{"compound": "LuAg₄(101) slab", "space_group": "I4/m", "system": "film 10.5 angstroms in thickness", "method": "BEEF-vdW", "workfunction [eV]": 4.41}
{"compound": "SrCaPtAu(110) slab", "space_group": "F4̄3m", "system": "film 5.1 angstroms in thickness", "method": "r²SCAN+rVV10", "remark": "doubtful", "workfunction [eV]": 2.49}